With vdW-DF-cx, we obtain for 1T-HfS$_2$ (P$\bar{3}$m1, #164) a ΔE$_f$ of -1.63 eV atom⁻¹.

Calculations on ThRu4As10P2 (Imm2) with r²SCAN yield a ΔE$_f$ of -0.58 eV atom⁻¹.

With r²SCAN, we obtain for triclinic Li$_5$Ag$_2$CuMg$_4$Ge$_4$Te$_{16}$ (P1, #1) a ΔE$_f$ of -0.58 eV atom⁻¹.

With r²SCAN+rVV10, we obtain for rhombohedral LiAsSe$_2$ (R$\bar{3}$m, #166) a ΔE$_f$ of -0.58 eV atom⁻¹.

Calculations on cubic VMnFe$_2$ (F$\bar{4}$3m, #216) with r²SCAN yield a ΔE$_f$ of -0.06 eV atom⁻¹.

Calculations on orthorhombic CsCuZrSe$_3$ (Cmcm, #63) with r²SCAN+rVV10 yield a ΔE$_f$ of -1.35 eV atom⁻¹.

With r²SCAN, we obtain for orthorhombic LiAl$_2$PS$_2$ (Pnnm, #58) a ΔE$_f$ of -1.22 eV atom⁻¹.

With r²SCAN, we obtain for rhombohedral Au$_3$Si$_4$P$_4$H (R3m, #160) a ΔE$_f$ of -0.18 eV atom⁻¹.

With r²SCAN, we obtain for monoclinic Ca$_2$OBr$_2$ (P2$_1$/m, #11) a ΔE$_f$ of -2.65 eV atom⁻¹.

Calculations on monoclinic YIn$_5$As$_6$ (Cm, #8) with r²SCAN yield a ΔE$_f$ of -0.50 eV atom⁻¹.

Calculations on Ba3Nb3O6(BO3)2 (P-62m) with r²SCAN yield a ΔE$_f$ of -2.95 eV atom⁻¹.

Calculations on orthorhombic YCoGe$_2$ (Cmcm, #63) with r²SCAN yield a ΔE$_f$ of -0.61 eV atom⁻¹.

Calculations on trigonal CaMg$_2$P$_2$ (P$\bar{3}$m1, #164) with HSE yield a ΔE$_f$ of -1.08 eV atom⁻¹.

Calculations on HfZrCl8 (C2) with r²SCAN+rVV10 yield a ΔE$_f$ of -2.14 eV atom⁻¹.

Calculations on hexagonal MoPo$_2$ (P6$_3$/mmc, #194) with r²SCAN+D4 yield a ΔE$_f$ of 0.02 eV atom⁻¹.

Calculations on trigonal IrGe$_4$ (P3$_1$21, #152) with r²SCAN yield a ΔE$_f$ of -0.12 eV atom⁻¹.